r2SCAN with half a core hole gives an O atom (neighbours Ga at 1.83 Å (which has 4 O), Ga at 1.87 Å (3 O), Zn at 1.90 Å (4 O); 3.48 Å from the defect) at an O vacancy (charge 0; the missing O was bonded to 3 In and 1 Ga; nearest metals In at 1.5 Å, Ga at 1.8 Å, In at 2.6 Å, In at 2.7 Å and Ga at 3.2 Å) in low-density amorphous InGaZnO₄ (5.53 g/cm³) (1 eV broadening, energy scale calibrated to ZnO's measured peak) (remark: not checked against measurements; a learned potential made the glass; includes a lasting rearrangement of the glass) a σ_abs at the only O K-edge peak of 1.22 Mb.